Simulation summary

ZrZn2Al in P4/mmm, (111) surface by PBEsol -> E_surf 1.89 J m⁻²
Cd(OH)F (cadmium hydroxyfluoride) in R3m, (02-21) face by r2SCAN+rVV10 -> E_surf 0.68 J m⁻²
B10C10Li14Pt5 in R-3m, (0001) face by r2SCAN+D4 -> E_surf 0.80 J m⁻²
intermetallic TiPdPt2 in P4/mmm, (212) face by r²SCAN -> E_surf 2.10 J m⁻²
intermetallic Au3In7 in Im-3m, (100) face by r²SCAN -> E_surf 0.52 J m⁻²
CF2O4S in P4_2cm, (103) face by r2SCAN+rVV10 -> E_surf 0.12 J m⁻²
intermetallic AcCo2Al9 in P6/mmm, (11-21) face, NM calculation by r²SCAN -> E_surf 1.43 J m⁻²
orthorhombic NaTaO3 in Pnma, (010) surface by r²SCAN -> E_surf 1.16 J m⁻²
terbium zirconium nitride (Tb5ZrN6) in C2/m, (311) face by r²SCAN -> E_surf 1.18 J m⁻²
ordered Hf0.5Zr0.5O2 in P-4m2, (001) face by r2SCAN+rVV10 -> E_surf 1.69 J m⁻²
Mg2NiIr5B2 in P4/mbm, (310) surface by r²SCAN -> E_surf 2.35 J m⁻²
cerium nickel nitride (Ce4Ni3N7) in Immm, (017) face, NM calculation by r2SCAN+rVV10 -> E_surf 1.73 J m⁻²
hafnium zirconium nitride (Hf2ZrN4) in I-42d, (213) face by r²SCAN -> E_surf 2.07 J m⁻²
Ca2Li3N4P in P2_1/m, (101) face by r²SCAN (remark: may be polar) -> E_surf 1.50 J m⁻²
Cs2IN3 in P4/mbm, (201) face by r2SCAN+rVV10 -> E_surf 0.28 J m⁻²
intermetallic Cu2PtAl in I-4m2, (101) face by r2SCAN+rVV10 -> E_surf 2.04 J m⁻²
GeNORb in Ima2, (100) face by r²SCAN -> E_surf 0.75 J m⁻²
ZrSi (zirconium monosilicide) in P2_13, (100) face by r²SCAN -> E_surf 0.49 J m⁻²
lanthanum zirconium nitride (LaZr3N5) in C2/m, (001) face by r²SCAN (remark: may be polar) -> E_surf 1.60 J m⁻²
ordered BeSn0.5Si0.5N2 in Pc, (100) face by r²SCAN -> E_surf 2.02 J m⁻²
TiNiRh2 in P63/mmc, (10-10) surface by r²SCAN -> E_surf 2.45 J m⁻²
hafnium zinc gallium phosphide (HfZnGa5P7) in C222, (170) face by r²SCAN -> E_surf 0.95 J m⁻²
GeSe in R-3m, (0001) surface by r2SCAN+D4 -> E_surf 0.12 J m⁻²
calcium aluminum silicide (Ca4AlSi3) in Imm2, (001) face by PBEsol -> E_surf 0.52 J m⁻²
Ag4PbMg13In2Te20 in P1, (101) surface by r2SCAN+rVV10 -> E_surf 0.43 J m⁻²
intermetallic RhIn2Ga in P4_2/mnm, (100) face by r2SCAN+rVV10 -> E_surf 1.14 J m⁻²
BiNiFeSbS2 in P21, (010) surface by r2SCAN+rVV10 -> E_surf 0.74 J m⁻²
Cu24Al7Sb in Pm-3m, (100) surface by r²SCAN -> E_surf 1.49 J m⁻²
ordered Sr0.5Ca0.5Zr0.5Ti0.5N2 in P4mm, (100) face by r²SCAN -> E_surf 1.19 J m⁻²
lutetium thorium silicide (LuThSi2) in C2/c, (221) face by r²SCAN -> E_surf 1.11 J m⁻²
rubidium lanthanum indium telluride (RbLa3In2Te3) in P3m1, (0001) face by r2SCAN+rVV10 -> E_surf 0.47 J m⁻²
intermetallic V7Mn6Fe2 in I4/mmm, (114) face by r²SCAN -> E_surf 2.49 J m⁻²